Computed values

With PET-OMat-S (machine-learned potential), we obtain for Ge4Se3S (Cm) a shear modulus (Hill average) of 5.82 GPa, a Young's modulus (Hill average) of 14.98 GPa, a Poisson's ratio (Hill average) of 0.287, a longitudinal speed of sound in a polycrystal of 2.223 km/s, a transverse speed of sound in a polycrystal of 1.214 km/s and an elastic Debye temperature of 130.6 K. Calculations on rhombohedral H4 I3 N1 Sn1 (#146) with rVV10 yield a hole mass (harmonic mean over directions) of 0.493 m_e.